Computed values

Task: estimate the hybrid DFT (HSE06) result for a Sn_Ga-V_Ga pair in zinc-blende gallium arsenide (space group F-43m) (charge 0, spin 1, about Cs symmetry, nucleus: As with 3 Ga at 2.44 to 2.46 Å, 3.71 Å from the atom with the most spin, mean of 2 alike) (remark: probably depends on the cell's size; the isotropic part lacks core polarization; in a test radical the isotropic part was over 25% off the all-electron value).
Answer: ⁷⁵As hyperfine principal component A1 (ordered by increasing magnitude) 143 MHz, ⁷⁵As A-tensor principal value (second largest in magnitude) 147 MHz and ⁷⁵As principal hyperfine coupling constant of largest magnitude 309 MHz